DFT results

[HISS] BeZnGe2As4 (100) (space group No. 82), t_film = 13.8 Å: electron affinity = 4.09 eV
[MS0] Co4NiSi5 (space group No. 83): electronic density of states near the Fermi level (within about 0.4 eV) = 0.432 states/eV per atom, degree of spin polarisation around EF = -31.77 %, max. atomic spin moment ms = 0.587 Bohr magnetons
[PET-MAD-S 1.6 (machine-learned potential)] Sn2Ge3 (space group No. 12), point defect Si(Ge) (site 2 of 3), 1 of 18 replaced: energy of substitution = 0.18 eV
[HSE06 hybrid DFT] CsCNSe (space group Pnma), (010) surface, 12.7 Å film: E_surf = 0.07 J/m²